[one-shot HSE06 on r²SCAN+rVV10 orbitals and geometries] slab model of the orthorhombic Pca21 Hf0.5Zr0.5O2 (101) surface (free-standing, 8 cation layers), polar axis c, Hf and Zr in alternate planes, with 1 NH3 taken up on each face per 37 Å² cell (remark: not checked against measurements): parent-crystal ΔE vs. bulk monoclinic (P21/c) = 66.1 meV per cation
[r²SCAN on r²SCAN+rVV10 geometries] slab model of the orthorhombic Pca21 HfO2 (011) surface (free-standing, 8 cation layers), polar axis c, bare (remark: not checked against measurements): parent-crystal ΔE vs. bulk monoclinic (P21/c) = 61.7 meV per cation